## Mn-Fe-Ni compound Mn3FeNi2 in P4/mmm, tetragonal, -3% (110) biaxial strain
PBEsol+SOC results
remark: doubtful: the cells may be in different spin or electronic states, so their differences needn't come from the stated change
DOS within ~0.2 eV of E_F: 0.895 states/eV per atom
maximum atom-resolved spin moment: 3.363 Bohr magnetons
magnitude of the largest atomic orbital magnetic moment: 0.043 Bohr magnetons

## tau-MnAl, uniaxial strain ∥ [100]: +1%
BEEF-vdW results
DOS within ~0.2 eV of E_F: 0.548 states/eV per atom
average Fermi velocity: 4.553 10⁵ m/s
near-E_F spin polarization: -41.83 %
maximum atom-resolved spin moment: 2.381 Bohr magnetons
strain energy per atom: 0.768 meV/atom
uniaxial tensile stress (negative in compression): 1.930 GPa
experiment: unstrained MnAl (τ, P4/mmm): ordered moment = 1.94 μB (for Mn)

## Zr3BN in R32, rhombohedral, using the Zr3CN cell parameters
DFT-HSE06 results
DOS within ~0.2 eV of E_F: 0.388 states/eV per atom

## V4B2SnGe in P-6m2
HSEsol results
DOS within ~0.2 eV of E_F: 0.465 states/eV per atom

## Ca-Ga-Al compound Ca2GaAl in Cmcm, orthorhombic
DFT (LDA) results
DOS within ~0.2 eV of E_F: 0.658 states/eV per atom

## Sc-Mg-Zn compound Sc2MgZn in P4/mmm, tetragonal, using the Sc2AgZn cell parameters
DFT-HSE06 results
DOS within ~0.2 eV of E_F: 0.725 states/eV per atom
average Fermi velocity: 3.503 10⁵ m/s

## Rh-Ir compound Rh3Ir in Pm-3m, cubic, +3% [001] uniaxial strain, lateral dimensions fixed
LDA+SOC results
DOS within ~0.2 eV of E_F: 1.327 states/eV per atom
average Fermi velocity: 4.585 10⁵ m/s

## Y-Ti-Ir-Zn compound YTiIrZn in F-43m, cubic
PBEsol+SOC results
DOS within ~0.2 eV of E_F: 0.758 states/eV per atom
average Fermi velocity: 2.744 10⁵ m/s

## Sc-Ag-Au compound ScAgAu in I4mm, tetragonal
DFT-PBEsol results
DOS within ~0.2 eV of E_F: 0.366 states/eV per atom
average Fermi velocity: 5.433 10⁵ m/s
arithmetic mean of the Voigt and Reuss shear moduli: 48.35 GPa
aggregate Young's modulus Y (VRH): 128.1 GPa
C11: 147.8 GPa
C12: 118.1 GPa

## Ir-Zn compound IrZn2 in P-62m, hexagonal
optB88-vdW results
DOS within ~0.2 eV of E_F: 0.406 states/eV per atom

## Ti3Pd in Cmcm
optPBE-vdW results
DOS within ~0.2 eV of E_F: 1.369 states/eV per atom

## Pd2AuIn4 in C2/m
DFT-HSE06 results
DOS within ~0.2 eV of E_F: 0.344 states/eV per atom

## barium hafnium iron oxide Ba2HfFeO6 in Fm-3m, cubic
optB86b-vdW+SOC results
DOS within ~0.2 eV of E_F: 0.460 states/eV per atom
maximum atom-resolved spin moment: 1.669 Bohr magnetons
magnitude of the largest atomic orbital magnetic moment: 0.075 Bohr magnetons

## BaRh3B2 in P6/mmm, -2% biaxial strain in the (0001) plane
r2SCAN+SOC results
DOS within ~0.2 eV of E_F: 0.373 states/eV per atom
strain energy per atom: 14.40 meV/atom
average in-plane stress (tensile positive): -8.172 GPa

## Mo-Ir-Al compound MoIrAl in Imma, orthorhombic
r2SCAN+SOC results
DOS within ~0.2 eV of E_F: 0.680 states/eV per atom

## ScCoFeGe2 in I-4m2, -1.5% biaxial strain in the (001) plane
DFT (LDA) results
DOS within ~0.2 eV of E_F: 0.719 states/eV per atom
strain energy per atom: 5.225 meV/atom
average in-plane stress (tensile positive): -3.422 GPa

## Pt-Al compound Pt5Al in P4/mmm, tetragonal
DFT-HSE06 results
DOS within ~0.2 eV of E_F: 0.760 states/eV per atom
arithmetic mean of the Voigt and Reuss shear moduli: 48.92 GPa
aggregate Young's modulus Y (VRH): 137.8 GPa
C11: 393.4 GPa
C12: 136.0 GPa
C13: 219.2 GPa

## Ag-Au-Sn compound AgAu4Sn in F-43m, cubic
DFT-HSE06 results
DOS within ~0.2 eV of E_F: 0.469 states/eV per atom

## Zr2SSe2Te in Cm
GAM results
DOS within ~0.2 eV of E_F: 0.093 states/eV per atom

## Mo-Cu-Ni compound MoCuNi2 in I4/mmm, tetragonal, using the MoPtNi2 cell parameters
HISS results
DOS within ~0.2 eV of E_F: 0.303 states/eV per atom
near-E_F spin polarization: 13.03 %
maximum atom-resolved spin moment: 0.542 Bohr magnetons

## Ir-Pd-Zn compound Ir2PdZn3 in Cmmm, orthorhombic
DFT-r2SCAN results
DOS within ~0.2 eV of E_F: 0.381 states/eV per atom

## Nb-Cu compound NbCu in P4/mmm, tetragonal
DFT (LDA) results
DOS within ~0.2 eV of E_F: 0.780 states/eV per atom
average Fermi velocity: 5.720 10⁵ m/s

## Mn-Co-Ga compound MnCo2Ga3 in P4/mmm, tetragonal, -1.2% (110) biaxial strain
DFT-HSE06 results
DOS within ~0.2 eV of E_F: 0.259 states/eV per atom
near-E_F spin polarization: -19.28 %
maximum atom-resolved spin moment: 4.218 Bohr magnetons
strain energy per atom: 14.70 meV/atom
average in-plane stress (tensile positive): -5.188 GPa

## magnesium tantalum antimonide MgTaSb in P4/nmm, tetragonal, using the MgHfSb cell parameters
DFT-HSE06 results
DOS within ~0.2 eV of E_F: 0.397 states/eV per atom

## ScPo in P63/mmc, hexagonal
DFT-r2SCAN results
DOS within ~0.2 eV of E_F: 0.786 states/eV per atom

## cubic HfV2 in Fd-3m, on the lattice of TaV2
rMS-RPBEl results
DOS within ~0.2 eV of E_F: 1.785 states/eV per atom

## Sc-Ti-Ni-Al compound ScTiNi4Al2 in P4/mmm, tetragonal
DFT-r2SCAN results
DOS within ~0.2 eV of E_F: 0.625 states/eV per atom

## Si5C in P3m1, trigonal
SCAN+rVV10 results
DOS within ~0.2 eV of E_F: 0.061 states/eV per atom

## zirconium niobium carbide Zr2NbC2 in C2/c, monoclinic, using the Ta2NbC2 cell parameters
DFT-r2SCAN results
DOS within ~0.2 eV of E_F: 0.461 states/eV per atom

## Cu7Ge in Fm-3m, +0.75% shear strain between [110] and [001]
WC results
DOS within ~0.2 eV of E_F: 0.276 states/eV per atom

## Ca-Mg-Pd compound Ca2Mg3Pd2 in C2/m, monoclinic, -1% (001) biaxial strain
r2SCAN+rVV10 results
DOS within ~0.2 eV of E_F: 0.470 states/eV per atom
strain energy per atom: 0.937 meV/atom
average in-plane stress (tensile positive): -0.723 GPa

## Ba-Ni-Zn compound Ba4NiZn in P4/mmm, tetragonal
DFT-PBEsol results
DOS within ~0.2 eV of E_F: 0.983 states/eV per atom
arithmetic mean of the Voigt and Reuss shear moduli: 9.57 GPa
aggregate Young's modulus Y (VRH): 24.25 GPa
C11: 41.77 GPa
C12: 9.13 GPa
C13: 8.11 GPa